Calculated properties

crystal	functional	remark	activation energy relative to the separately adsorbed reactants [eV]
reaction CH3C* + O* → CH2C* + OH* on the Ru(10-15) surface	optB88-vdW//rev-vdW-DF2	the same calculation in rev-vdW-DF2 missed its lab check	1.13
elementary step cyclo[C(CH2)CHCHCHCHCH]* + O* -> cyclo[C(CH)CHCHCHCHCH]* + OH* on the Mo(110) surface	RPBE//rev-vdW-DF2	-	1.58